First-principles data

Calculations on the barium cadmium oxide Ba2CdO3 in I4/mmm, #139 (on the lattice of Sr2CdO3) with HSE06 hybrid DFT yield a calculated smallest direct gap of 3.897 eV.